Computed values

SnIrF6 (R-3) (on the lattice of PbIrF6) was studied in SevenNet-l3i5 (machine-learned potential), where its lowest zone-center optical phonon frequency (negative if imaginary) equals 63.03 cm⁻¹.

Sc4HfCu (P4/mmm) was studied in HSE06, where its electronic density of states near the Fermi level (within about 0.2 eV) equals 0.737 states/eV per atom.

BaNiGa2 (R-3m) was studied in rev-vdW-DF2 (remark: doubtful: it includes the strain energy of another functional's geometry), where its heat of formation equals -0.41 eV atom⁻¹.

Ni5Al (Cmmm) (-4.5% uniaxial strain along [001]) was studied in r2SCAN, where its lowest zone-center optical phonon frequency (negative if imaginary) equals 167.8 cm⁻¹.

ordered Cd0.5Hg0.5InF5 (P-1) was studied in WC (remark: doubtful: it includes the strain energy of another functional's geometry), where its heat of formation equals -2.12 eV atom⁻¹.

Cd2AuZn3 (R-3m) was studied in MACE-MPA-0 (machine-learned potential), where its K0 equals 73 GPa.

Within rVV10, ordered Cd0.5Zn0.5I1.5Br0.5 (P1) is found to have a calculated minimum direct band gap of 2.247 eV.

Within PBEsol+SOC, ScTiPt2 (Pmma) is found to have a calculated band gap Eg of 0.00 eV.